Simulation summary

Crystal & Space group & Case & Theory & Remark & Formation energy [eV per atom] & experimental value \\
\hline
RuNiGe$_2$ & No. 123 & - & DFT (PBEsol) & - & -0.19 & - \\
ordered Si$_{0.5}$Ge$_{0.25}$Sn$_{0.25}$ & No. 156 & - & MACE-MPA-0 (machine-learned potential) & - & 0.12 & - \\
Mg$_3$NiC$_4$ & No. 71 & - & DFT (PBEsol) & - & 0.23 & - \\
SnPb$_3$S$_4$ & No. 221 & - & MS2 & doubtful: it includes the strain energy of another functional's geometry & -0.49 & - \\
Pb$_3$GeSn$_2$ & No. 156 & - & WC & doubtful: it includes the strain energy of another functional's geometry & 0.23 & - \\
NbO2 & P63/mmc & sheet, 1 layer & PBE+D3(BJ) & - & -2.15 & - \\
skippenite (Bi2Se2Te) & R-3m & sheet, 1 layer & PBE+D3(BJ) & - & -0.23 & - \\
Al6AsP2Sb3 & Pmm2 & - & DFT (PBEsol) & - & -0.27 & - \\
NBT (NaBiTi$_2$O$_6$) & No. 12 & - & TPSS & doubtful: it includes the strain energy of another functional's geometry & -2.41 & - \\
In$_2$GaAsSb$_2$ & No. 156 & - & DFT (PBEsol) & - & -0.10 & - \\
Ga3AlAs2N2 & Pm & - & DFT (PBE) & doubtful: it includes the strain energy of another functional's geometry & -0.37 & - \\
ordered W$_{0.5}$Mo$_{0.5}$ & No. 65 & - & vdW-DF-cx & doubtful: it includes the strain energy of another functional's geometry & 0.01 & - \\
TiS & P63/mmc & - & DFT (PBEsol) & - & -1.61 & formation enthalpy = -65 kcal/mol (298 K) \\
In$_5$GaSb$_5$As & No. 8 & - & AM05 & - & -0.10 & - \\
Nb4C2PS & P-6m2 & - & PET-OMAD-S (machine-learned potential) & - & -0.91 & - \\
GePbCSn & No. 160 & - & PET-OMAD-S (machine-learned potential) & - & 0.83 & - \\